{"formula": "wurtzite GaN", "case": "vacancy–arsenic complex (VN–AsN), charge 0, spin 1/2, about Cs symmetry, nucleus: Ga with 3 N at 1.95 to 1.97 Å and 1 Ga at 2.61 Å, 3.21 Å from the atom with the most spin", "xc": "DD-PBE0 on HSE06 geometries", "remark": "the isotropic part lacks core polarization", "⁶⁹Ga isotropic hyperfine coupling [MHz]": 460, "⁶⁹Ga anisotropic hyperfine parameter b (A∥ = a + 2b) [MHz]": 26.1}